Within hybrid DFT (HSE06), wurtzite MgTe (P6_3mc, No. 186) is found to have a computed E_g of 3.3 eV. As measured, it has a band gap of 3.49 eV (β, wurtzite, direct). Ta3Mo5 (P4mm) was studied in DFT (LDA), where its computed E_g equals 0.0 eV.